crystal & space group & system & method & remark & result \\
\hline
tetragonal Fe$_2$Co$_2$PtNi$_3$ & P4mm & Zn substitutional on Co (Zn$_{Co}$), 1 in every 8 substituted & PBE & - & lattice parameter a 3.633 Å; cell length c 7.208 Å; average nearest-neighbor distance at the 12-coordinate dopant site 2.593 Å; ΔV/V (per-atom volumes) 0.716 % \\
tetragonal CaHfAg$_2$Sn$_4$ & P4/mmm & - & PBEsol & - & lattice parameter a 4.525 Å; cell length c 8.557 Å \\
InTe & - & sheet & r²SCAN & - & computed band gap 1.8 eV \\
trigonal SrSnMoO$_6$(11-20) surface & P312 & 8.0 Å thin film & HSE06@PBE & - & computed direct band gap 3.403 eV \\
triclinic W$_2$MoS$_6$ & P1 & Nb substitutional on Mo (Nb$_{Mo}$), 1 in every 4 substituted & PBE+D3(BJ) & - & lattice parameter a 3.174 Å; unit-cell edge length b 6.221 Å; cell length c 8.405 Å; average nearest-neighbor distance at the 6-coordinate dopant site 2.443 Å; ΔV/V (per-atom volumes) -0.217 % \\
trigonal ZrTa$_2$C$_3$(10-10) surface & P-3m1 & 11.0 Å thin film & PBEsol & - & work function Φ 4.4 eV \\
cubic MgIrAl$_2$ & Fm-3m & Cu substitutional on Mg (Cu$_{Mg}$), 1 in every 8 substituted & RPBE & - & mean density of states in a window of roughly ±0.4 eV centred on E$_F$ 0.271 states/eV per atom \\
monoclinic Hf$_3$VO$_8$ & C2/m & - & AM05 & doubtful & mean density of states in a window of roughly ±0.4 eV centred on E$_F$ 0.284 states/eV per atom; DOS spin polarization near E$_F$ 99.05 % \\
ordered WTe$_{0.25}$Se$_{1.75}$ & - & two-dimensional crystal & PET-MAD-S 1.6+D3(BJ) (machine-learned potential) & - & E$_{mix}$ (reference: WTe$_2$ and WSe$_2$ sheets of the same type) -6.181 meV/atom \\
CsK3Ag2Bi2 & Pm & - & PBE & doubtful & ε(0) 15 \\
monoclinic Sb$_3$Al$_2$GaP$_2$As$_4$ & Cm & - & MACE-MPA-0 (machine-learned potential) & - & enthalpy of formation -0.1 eV atom⁻¹ \\
orthorhombic ordered Cd$_{0.25}$Mg$_{0.75}$Se$_{0.25}$Te$_{0.75}$ & Pmm2 & - & PBE0 & - & computed maximum bandgap in the neighbourhood of the Fermi energy 3.352 eV; computed HOMO-LUMO gap 3.352 eV \\